Calculated properties

Hf1 O8 Si1 Sn2 (Immm), neutral V_{Sn} defect, 24-atom supercell by PBEsol (remark: doubtful: the moment doesn't fit the electron count, so bands are partly filled on this k-mesh) → net μ_spin per cell 2.462 μB, maximum site-projected spin moment 0.416 μB
V7Pd (I4/mmm), Pt substituting for Pd, 1 in 4 by HSE06 → substitution energy E_sub -1.51 eV
Ag1 Ru1 Sn4 (Fmmm), neutral Ag_{Sn} defect (site 1 of 2), 24-atom supercell by vdW-DF2 → D(E) averaged from about 0.4 eV below to about 0.4 eV above EF 0.472 states/eV per atom
C4 Mo1 Si1 W2 (P3m1), neutral V_{C} defect (next to 3 Mo and 1 W), 32-atom supercell by HISS+SOC → D(E) averaged from about 0.4 eV below to about 0.4 eV above EF 0.365 states/eV per atom